| Formula | Space group | Case | Theory | Result |
|---|---|---|---|---|
| ZnMg2Ba3 | P4/mmm | Zn-site Cd (Cd_{Zn}), 1 of 4 replaced | DFT (PBEsol) | density of states within about 0.4 eV of the Fermi level 0.913 states/eV per atom |
| MnCoGe | P63/mmc | Ir substituting for Ge, 1 in 12 | DFT (PBEsol) | substitution energy 1.01 eV |
| AlIn3Cu4O8 | P-3m1 | neutral In monovacancy (V_{In}) (site 2 of 2), 48-atom host supercell | r2SCAN meta-GGA | mean outward shift of the defect site's first shell of neighbours 0.235 Å; largest shift of a host atom 0.237 Å |
| ScPtZn | P-62m | - | PET-OMAD-S (machine-learned potential) | elastic constant C44 45.98 GPa; Poisson's ratio (Hill average) 0.379; longitudinal speed of sound in a polycrystal 4.077 km/s; transverse speed of sound in a polycrystal 1.798 km/s; elastic Debye temperature 235.8 K |